Simulation summary

Q: What does WC give for LiPdSn₂ in Fm3̄m, No. 225?
A: The E_f is -0.40 eV atom⁻¹.

Task: estimate the PBEsol result for cubic strontium fluoride (+2% biaxial strain in the (110) plane, other dimensions held).
Answer: minimum optical phonon frequency ω_min at the Γ point (imaginary modes negative) 186.7 cm⁻¹, average high-frequency dielectric constant 2.251 and orientationally averaged refractive index in the long-wavelength limit 1.500
In experiments on unstrained SrF2 (Fm-3m), the refractive index is 1.442 (at 589 nm, 298 K). In experiments on unstrained SrF2 (fluorite, Fm-3m), the electronic permittivity is 2.07 (80 K).

Q: What does PBE give for Lu₂ScAlO₆ in P4/mmm, No. 123 (remark: doubtful)?
A: The direction-averaged hole mass mh (harmonic mean) is 0.888 m0.

Task: estimate the PBEsol result for NbSiC₂ in R3m, No. 160.
Answer: DOS within ~0.2 eV of EF 0.458 states/eV per atom, mean carrier speed at the Fermi energy 3.427 10⁵ m/s, direction-averaged ωp 3.831 eV, in-plane Drude plasma frequency 3.829 eV, intraband plasma frequency ωp (E ∥ c) 3.835 eV and ρ × λ (directional average) 13.74 10⁻¹⁶ Ω m²

Q: What does PBEsol give for an isolated sheet of SnGeSb₄Te₈ (remark: doubtful: the k-points may have missed a band edge, or a crossing of bands)?
A: The calculated min. direct gap is 0.783 eV.

Task: estimate the AM05 result for Au₄In₅Ga₃ in P4̄3m, No. 215.
Answer: DOS within ~0.4 eV of EF 0.330 states/eV per atom

Task: estimate the r2SCAN result for NaMgAs in P4/nmm, No. 129 (remark: without LO-TO splitting).
Answer: maximum zone-center phonon frequency (no LO-TO splitting) 316 cm⁻¹

Task: estimate the r2SCAN result for CdHgTe₂ in P3m1, No. 156 (remark: without LO-TO splitting).
Answer: maximum zone-center phonon frequency (no LO-TO splitting) 139 cm⁻¹